Compound	Symmetry	System	Functional	Average nearest-neighbor distance around Zn (CN = 2) [Å]
Ba2ZnHgO4	#10	1/1 SL	r2SCAN	1.764